Simulation summary

According to r²SCAN+rVV10//rev-vdW-DF2, AlH(CH3)2 adsorbed on Al/Ni-terminated NiAl(110) precovered with 2.4 acac per nm² (1.64 nm² cell, acac: acetylacetonate) (remark: the same calculation in rev-vdW-DF2 missed its lab check on clean surfaces; an adsorbed state may be short-lived) has an adsorption energy E_ads (negative = bound) of -1.88 eV. According to TASK on r²SCAN geometries, Sc-doped InGaZnO4 (R3m, 11.1% of Zn sites substituted, 1.4×10²¹ cm⁻³) (Ga and Zn on separate crystal planes, periodically arranged neutral dopants, cell fixed to the undoped r2SCAN one, spin-orbit interaction omitted) (remark: the same calculation in HSE06 missed its lab check) has a calculated Δ(E_C − E_V) on doping for the host-like band edges of 0.154 eV.